DFT results

OFR2 predicts that Ti2SSeTe2 (space group P3m1) ((0001) plane strained biaxially by -2.4%) has a density of states within about 0.2 eV of the Fermi level of 0.442 states/eV per atom.

GGA-PBEsol gives Ag2CuSbSe4 (space group I-42m) a formation energy of -0.08 eV/atom.

r²SCAN gives GaNbO4 (gallium niobate) (space group P21212) (remark: without LO-TO splitting) a highest zone-center phonon frequency of 831 cm-1.

SCAN+rVV10 gives As2Te5 (space group Fdd2) a hole mass (harmonic mean over directions) of 0.439 m_e.

r²SCAN gives In4AlP3Sb2 (space group Imm2) (on the lattice of In4AlAs3Sb2) a mean distance to the nearest neighbour of 2.657 Å and a mean distance from the P site to its 4 nearest neighbours of 2.619 Å.

GGA-PBEsol gives TaTiGe (space group P-62m) (remark: without LO-TO splitting) a highest zone-center phonon frequency of 352 cm-1.

r2SCANh predicts that KYSe2 (space group R3m) has a calculated band gap of 3.04 eV.

AM05 gives Al4NP2As (space group P-4m2) a volume of 17.8 Å³/atom.